Calculated properties

(100)-oriented Al₄GaSb₅ surface (Imm2), slab thickness = 8.7 Å by PET-OMat-S (machine-learned potential) → E_surf 0.52 J/m²
(110)-oriented zinc-blende BP surface (F-43m), slab thickness = 11.2 Å by GGA-PBE (remark: doubtful: it includes the strain energy of another functional's geometry) → E_surf 1.98 J/m²
In₂NP, (100) thin film, roughly 8 angstroms thick, using the ordered phase's crystallographic axes, outermost phosphorus atoms replaced by antimony by PBE+D3(BJ) → electron affinity (EA) 4.01 eV
HfSSe, two-dimensional structure by RPBE → calculated bandgap 0.69 eV